Simulation summary

VTi₅C₆ (No. 12) by r2SCAN -> V/N 9.9 A^3/atom